Computed values

* Pt5HgP (P4/mmm, No. 123): a learned potential, quasi-harmonic to first order, on a structure that the potential relaxed and DFT didn't average linear thermal expansion coefficient at 300 K (machine-learning potential) 9.8 ppm/K, MLIP-predicted mean CLTE, 300 K to 1000 K 10.1 ppm/K, average Grüneisen parameter at 300 K from a machine-learning potential 2.66, MLIP-predicted isochoric thermal pressure coefficient at 300 K 6.78 MPa/K, a-axis CTE at 300 K (MLIP) 9.8 ppm/K, linear thermal expansion coefficient along the b axis at 300 K from a machine-learned potential 9.8 ppm/K
* Sr3AlAs3 (Cmce, No. 64): DFT-HSE06 maximum directional lattice thermal conductivity κ_lat at T = 300 K (BTE with HSE06 force constants) 1.87 W/m·K
* MoO(PO4) (Cc, No. 9): r²SCAN+U bulk elastic modulus 65 GPa
* InOF (Fddd, No. 70): DFT-r2SCAN magnetic moment 0.00 Bohr magnetons per atom
* Ni3PtSi4 (P2_1/m, No. 11), (0 1 1) surface plane, spin polarization neglected: DFT-r2SCAN E_surf 1.75 J/m²
* Ag3Cu3P2S8 (P1, No. 1), temperature: 300: DFT-HSE06 maximum directional lattice thermal conductivity κ_lat at T = 300 K (BTE with HSE06 force constants) 0.75 W/m·K, orientation-averaged phonon thermal conductivity at 300 K excluding phonon-isotope scattering (BTE with the HSE06 hybrid functional) 0.69 W/m·K, Γ_4ph/Γ_total of heat-carrying modes (300 K, BTE, HSE06) 20.7 %, phonon mean free path at which the normalized cumulative κL reaches 0.5 (BTE with HSE06, T = 300 K) 44.0 nm, lattice thermal conductivity κa at 300 K (Boltzmann transport, HSE06 hybrid functional) 0.72 W/m·K, b-axis lattice thermal conductivity at 300 K (HSE06, phonon BTE) 0.62 W/m·K
* GeSb4S7 (P-3m1, No. 164): the Bethe-Salpeter equation for an X-ray absorption spectrum (on r²SCAN's bands) S K-edge XANES first-peak cross section (BSE) 0.46 Mb
* Ti3CSe (Cmcm, No. 63): DFT-r2SCAN width of the hyperbolic energy window 0.00 eV, chroma C* 7, lightness in CIE L*a*b* colour space 76, CIELAB a* 3, b* (yellowness/blueness) 6, smallest principal plasma frequency ħω_p 1.99 eV